Calculated properties

rev-vdW-DF2 gives In2Ga2STe3 (space group P3m1) a volume of 31.0 Å³ per atom.
r²SCAN predicts that HgGeSe (space group P21/m, #11) (remark: doubtful: it relaxed to a cell whose proportions differ from the given one's by over 8%) has a volume of 26.2 Å³ per atom.